DFT results

## orthorhombic Ni2Si [Pnma, #62], Sn_Ni center, the lowest of the inequivalent sites
r²SCAN results
remark: not checked against measurements
solution energy (against bulk Sn and bulk Ni): 3.57 eV

## hexagonal Ti2AlN [P6_3/mmc, #194], Ge_Al center
RPBE on r²SCAN geometries results
remark: not checked against measurements
solution energy (against bulk Ge and bulk Al): -0.14 eV

## cubic CoSi2 [Fm-3m, #225], Hf_Co center, rich limits set by the pure elements or spontaneous vacancies, ignoring other compounds
PBEsol on r²SCAN geometries results
remark: not checked against measurements
solution energy (Co-rich, Hf from bulk Hf): 3.20 eV
solution energy (Si-rich, Hf from bulk Hf): 1.46 eV

## an extra Y atom in amorphous Zr2Al2O7, charge +3, Fermi level at mid-gap, mean over cells' lowest sites
HSE06 on r²SCAN geometries results
remark: not checked against measurements; a learned potential made the glass
solution energy (against a free Y atom): -9.16 eV

## Pd2Si [P-62m], Nb on Pd's site, the lowest of the inequivalent sites
PBEsol on r²SCAN geometries results
remark: not checked against measurements
solution energy (against bulk Nb and bulk Pd): 0.98 eV

## an extra Ge atom in amorphous Zr2Al2O7, charge +1, Fermi level at mid-gap, mean over cells' lowest sites
DD-PBE0 on r²SCAN geometries results
remark: not checked against measurements; a learned potential made the glass; charge or spin leaves the guest in some cells
solution energy (against a free Ge atom): -1.54 eV

## orthorhombic TiSi [Pnma, #62], Hf_Si center, rich limits set by the pure elements or spontaneous vacancies, ignoring other compounds
r²SCAN results
remark: not checked against measurements
solution energy (Ti-rich, Hf from bulk Hf): 2.28 eV
solution energy (Si-rich, Hf from bulk Hf): 3.89 eV

## an extra Ni atom in amorphous sp²-bonded BN, charge +1, Fermi level at mid-gap, mean over cells' lowest sites
DD-PBE0 on r²SCAN geometries results
remark: not checked against measurements; the glass is a bond-switching model; the glass settled further in some cells
solution energy (against a free Ni atom): -2.96 eV

## iridium interstitial in amorphous Ta2O5, charge +3, Fermi level at mid-gap, mean over cells' lowest sites
PBEsol on r²SCAN geometries results
remark: not checked against measurements; a learned potential made the glass
solution energy (against bulk Ir): 2.27 eV
solution energy (against a free Ir atom): -6.10 eV

## orthorhombic RhSi [Pnma, #62], La_Rh center, rich limits set by the pure elements or spontaneous vacancies, ignoring other compounds
RPBE on r²SCAN geometries results
remark: not checked against measurements
solution energy (Rh-rich, La from bulk La): 3.20 eV
solution energy (Si-rich, La from bulk La): 1.62 eV

## cubic AuAl2 [Fm-3m, #225], Ca_Au center
optB86b-vdW on r²SCAN geometries results
remark: not checked against measurements
solution energy (against bulk Ca and bulk Au): 3.30 eV

## cubic NiSi2 [Fm-3m, #225], Bi_Si center
PBEsol on r²SCAN geometries results
remark: not checked against measurements
solution energy (against bulk Bi and bulk Si): 2.95 eV

## trigonal V2N [P-31m, #162], Pd_V center
PBEsol on r²SCAN geometries results
remark: not checked against measurements
solution energy (against bulk Pd and bulk V): 2.97 eV

## cubic HfN [Fm-3m, #225], P bound to the N vacancy, P next to 6 Hf, including the vacancy's formation, P taken from P2 gas, removed N referred to the pure element
r²SCAN results
remark: not checked against measurements
solution energy (without zero-point energy): 2.74 eV
solution energy (with zero-point energy): 2.81 eV

## hexagonal Ti2AlC [P6_3/mmc, #194], P_i center, most stable site, P next to 3 Al and 6 Ti, P taken from P2 gas
RPBE on rescaled r²SCAN geometries results
remark: not checked against measurements
solution energy (without zero-point energy): -0.89 eV
solution energy (with zero-point energy from r2SCAN): -0.86 eV

## orthorhombic MoN [Pnma, #62], Pt_Mo center
RPBE on r²SCAN geometries results
remark: not checked against measurements; the perfect host can distort, which makes this less sure
solution energy (against bulk Pt and bulk Mo): 3.70 eV

## an extra Ge atom in phosphosilicate glass with one P to eight Si, charge +2, Fermi level at mid-gap, mean over cells' lowest sites
PBEsol on r²SCAN geometries results
remark: not checked against measurements; the glass is a bond-switching model
solution energy (against bulk Ge): 2.74 eV
solution energy (against a free Ge atom): -1.41 eV

## hexagonal Ta2AlC [P6_3/mmc, #194], N bound to the Al vacancy, N next to 3 Al and 2 Ta, including the vacancy's formation, N taken from N2 gas, removed Al referred to the pure element
PBEsol on rescaled r²SCAN geometries results
remark: not checked against measurements; a site further from the vacancy may bind it more
solution energy (without zero-point energy): 1.54 eV
solution energy (with zero-point energy from r2SCAN): 1.57 eV

## tungsten interstitial in amorphous HfAl2O5, charge +4, Fermi level at mid-gap, mean over cells' lowest sites
r²SCAN results
remark: not checked against measurements; a learned potential made the glass
solution energy (against bulk W): 2.53 eV
solution energy (against a free W atom): -5.39 eV

## amorphous MgAl2O4, one He atom, at one cell's lowest site, centred 2.48 Å from the nearest atom of the undisturbed glass, closest contact He to O 2.54 Å
PBE0-D3(BJ) on r²SCAN+rVV10 geometries results
remark: not checked against measurements; a learned potential made the glass
solution energy (from the free gas, negative if bound): 0.18 eV

## cubic WN [Pm-3m, #221], Pt_i center
optB86b-vdW on r²SCAN geometries results
remark: not checked against measurements; it pushes an atom of W off its site
solution energy (against bulk Pt): 3.66 eV

## NbC [Fm-3m], Zr on Nb's site
PBEsol on r²SCAN geometries results
remark: not checked against measurements; the ideal crystal is unstable in this method
solution energy (against bulk Zr and bulk Nb): -0.66 eV

## cubic NiAl [Pm-3m, #221], Be_Al center
RPBE on r²SCAN geometries results
remark: not checked against measurements
solution energy (against bulk Be and bulk Al): 0.75 eV

## trigonal Ni2Al3 [P-3m1, #164], Au_Ni center
r²SCAN results
remark: not checked against measurements
solution energy (against bulk Au and bulk Ni): 0.72 eV